DFT results

With CHGNet 0.3.0 (machine-learned potential), we obtain for vacancy-ordered double perovskite cesium tellurium iodide a longitudinal sound velocity v_l (polycrystalline) of 1.780 km/s, a transverse acoustic velocity v_T in polycrystalline form of 0.676 km/s and a Debye temperature (elastic) of 62.77 K.